DFT results

1. Mg5S2Se2Te in R3m, no. 160: r2SCAN+D3(BJ) electron effective mass m* 0.25 mₑ
2. 1T-PdSe2 in P-3m1, no. 164, -2% strain applied along the [0001] axis: PBEsol density of states within about 0.2 eV of the Fermi energy 0.415 states/eV per atom, Fermi velocity averaged over the Fermi surface 5.833 10⁵ m/s, strain energy 1.556 meV/atom, applied uniaxial stress (σ > 0 for tension) -1.280 GPa